Simulation summary

* transition state of the gas-phase abstraction Ir(acac)(CO)2 + O → Ir(CH3C(O)CHC(CH2)O)(CO)2 + OH, triplet path, step 2 of 2; acac: acetylacetonate: ωB97X-D3(BJ) carbon–hydrogen distance for the bond that the reaction cleaves 1.28 Å, carbon-hydrogen bond order from Mayer analysis for the bond that the reaction breaks 0.58, O–H distance (bond formed in the reaction) 1.24 Å, Mayer bond order of the new O–H bond made by the reaction 0.47
* gaseous CH2CCHNH2: PBE0-D3(BJ) C-H internuclear distance 1.09 Å, shortest C-C bond length 1.300 Å, d_max(C-C) 1.31 Å, C-N internuclear distance 1.40 Å, N-H internuclear distance 1.01 Å
* reactant complex of the gas-phase reaction MoH2Cp2 + Si(OCH3)(OSiH3)3 → MoH(OSi(OSiH3)3)Cp2 + CH4, singlet; second reactant: a molecular model of a methoxy group; surface modeled: silica: ωB97X-D3(BJ) C–H distance (bond formed in the reaction) 3.31 Å, Mayer bond order of the new C–H bond made by the reaction 0.00
* reactant-side complex along the gas-phase abstraction path from In(CH3)3 + NH2 to In(CH2)(CH3)2 + NH3, doublet: ωB97X-D3(BJ) carbon–hydrogen distance for the bond that the reaction cleaves 1.09 Å, carbon-hydrogen bond order from Mayer analysis for the bond that the reaction breaks 0.96, N–H distance (bond formed in the reaction) 3.03 Å, Mayer bond order of the new N–H bond made by the reaction 0.00
* gas-phase abstraction reaction between Ta(N(CH3)2)5 and OH producing Ta(CH3NCH2)(N(CH3)2)4 plus H2O: ωB97X-D3(BJ) bond length r(C–H) (reactant 1, reacting bond) 1.11 Å, C-H Mayer BO (reacting bond, reactant 1) 0.95, first reactant's Hirshfeld charge on tantalum 0.73 e, Hirshfeld charge of the reaction-site C atom in the first reactant -0.07 e
* transition state of the gas-phase abstraction Cu(hfac)(vtms) + CH3 → Cu(Si(CH2)(CH3)2(CHCH2))(hfac) + CH4, doublet path; hfac: hexafluoroacetylacetonate, vtms: vinyltrimethylsilane, SiC5H12: ωB97X-D3(BJ) breaking carbon–hydrogen bond distance 1.33 Å, breaking-bond C-H MBO 0.51, length of the developing carbon–hydrogen bond 1.37 Å, MBO of the forming C–H bond 0.53